DFT results

At the DFT-r2SCAN level, BaSrTe2 in R3m, no. 160 shows a lowest optical phonon frequency at Γ (imaginary shown as negative) of 73.17 cm^-1, a directionally averaged lattice thermal conductivity κL at 300 K of 3.509 W m-1 K-1, an in-plane (⊥ c) lattice thermal conductivity at 300 K of 3.395 W m-1 K-1, a κL,c(300 K) of 3.738 W m-1 K-1 and a direction-averaged lattice contribution to the thermal conductivity at 300 K with every element isotopically pure of 3.580 W m-1 K-1. At the DFT-r2SCAN level, Ba2PbF6 in Immm, no. 71 shows a lowest optical phonon frequency at Γ (imaginary shown as negative) of 28.80 cm^-1. At the optPBE-vdW level, SnPb5Se6 in P-31m, no. 162 shows a lowest optical phonon frequency at Γ (imaginary shown as negative) of -50.06 cm^-1. According to DFT-HSE06, HfMnCoRh in F-43m has a lowest optical phonon frequency at Γ (imaginary shown as negative) of 167.0 cm^-1.